DFT results

compound & system & functional & remark & apparent activation energy relative to the separated neutral dangling bond and gas-phase HF [eV] \\
\hline
Ga dangling bond back-bonded to three N atoms near the interface of SiO$_2$ on the polar faces of Al$_{0.25}$Ga$_{0.75}$N & 0.6 Å into the Al0.25Ga0.75N from interface 1, the metal face, (0001), of Al0.25Ga0.75N against SiO2, total charge 0, reaction: among the atoms of Ga• + HF, a step that breaks O-H and forms O-H & LC-ωPBE & one path at one site in one model; a more direct path may be much lower; not checked against measurements & 0.33 \\
threefold-coordinated Ga with a dangling bond, bonded to two As and one O, near the interface of Al$_2$O$_3$ on the cation-terminated In$_{0.5}$Ga$_{0.5}$As(001) surface & 0.5 Å into the In0.5Ga0.5As from interface 2, the lower cation-terminated (001) face of In0.5Ga0.5As against Al2O3, total charge 0, reaction: among the atoms of Ga• + HF, a step that breaks In-As, In-F, Al-O and O-H and forms Ga-F, In-H and Al-F & RPBE & one path at one site in one model; a more direct path may be much lower; not checked against measurements & 0.83 \\